First-principles data

Formula  Case  Method  Remark  Result
ionization equilibrium [La(C4H4O6)(H2O)7]⁺ ⇌ H⁺ + [La(C4H3O6)(H2O)6] + H2O in aqueous media  ligand, in any protonation state: L-tartrate  r2SCAN-D4/SMD//B3LYP-D4 with 12 explicit outer waters  the same calculation in ωB97M-V/SMD missed its lab check; the method's mean absolute error on like measurements is 2.6 log units  acid dissociation constant (pKa) at 25 °C 5.0
ionization equilibrium [Pt(C3H3O4)(H2O)3]⁺ ⇌ H⁺ + [Pt(C3H2O4)(H2O)2] + H2O in aqueous media  ligand, in any protonation state: malonate  LC-ωPBE-D3(BJ)/SMD//B3LYP-D4 with no outer waters and a literature proton hydration energy  the same calculation in ωB97M-V/SMD missed its lab check; the method's mean absolute error on like measurements is 4.1 log units; a structure keeps a stray imaginary mode  acid dissociation constant (pKa) at 25 °C -4.3
[WO2(C2HO4)(C2H2O4)(OH)(H2O)] = [WO2(C2HO4)(C2O4)(H2O)]⁻ + H2O + H⁺ in water  ligand, in any protonation state: oxalate  ωB97M-V/SMD//B3LYP-D4 with 12 explicit outer waters  this method missed its lab check; the method's mean absolute error on like measurements is 1.6 log units; a species may have a lower form  acid dissociation constant (pKa) at 25 °C -6.1; standard molar Gibbs energy of reaction at 25 °C -35.0 kJ mol⁻¹
solution-phase equilibrium [TaO(C3H2O4)(OH)2(H2O)]⁻ ⇄ [TaO(C3H2O4)(OH)3]²⁻ + H⁺ (solvent: water)  ligand, in any protonation state: malonate  ωB97M-V/SMD//B3LYP-D4 with 12 explicit outer waters plus a DLPNO-CCSD(T) correction found without them  the same calculation in ωB97M-V/SMD missed its lab check; the method's mean absolute error on like measurements is 1.9 log units  acid dissociation constant (pKa) at 25 °C 7.6
aqueous equilibrium [Bi(C2H5NO2)(OH)(H2O)3]²⁺ + H2O ⇌ [Bi(C2H4NO2)(OH)(H2O)4]⁺ + H⁺  ligand, in any protonation state: glycinate  ωB97M-V/SMD//B3LYP-D4 with 12 explicit outer waters  this method missed its lab check; the method's mean absolute error on like measurements is 1.6 log units  acid dissociation constant (pKa) at 25 °C 2.2; standard molar Gibbs energy of reaction at 25 °C 12.8 kJ mol⁻¹